Computed values

formula, case, method, remark, absolute IR intensity A per cell (E-field perpendicular to the surface) [km/mol]
α-cristobalite SiO2(101) with 4.9 single silanols per nm², "band of the torsion of OH bonded to Si (mixed with the bend of SeH bonded to Hf; one mode per cell) at the reacting site after the step O-HfCl3* + H2Se → O-HfCl2(SeH)* + HCl (earlier: HfCl4 binds at O-H and loses Cl as HCl), 1.6 nm² cell", HSE06-D3(BJ), "not checked against measurements; the product may have lower forms; less sure, as it couples to atoms that were held", 0.9